Computed values

[r2SCAN+rVV10] amorphous SiO2 after drying, with exposed, strained Si and a free OH coverage of 1.4 per nm², reaction AsH3 → AsH2* + H* (with the H going to the surface's O, opening one of the surface's Si-O bonds), 1.45 nm² cell (remark: this method missed its lab check on barriers; one patch of a glass that a learned potential made; the slab has a lower form): ΔE‡ (from the adsorbed state) = 1.07 eV, ETS relative to the separated reactants = 0.66 eV